Calculated properties

| Crystal | Space group | Case | Method | Remark | Total energy minus that of the R3 configuration in which 68% of pairs are unlike [meV atom⁻¹] |
|---|---|---|---|---|---|
| PtZnPb2O6 | R3 | ordered R3 structure with 47% unlike-atom pairs | DFT-r2SCAN | doubtful: it includes the strain energy of another functional's geometry | 16.54 |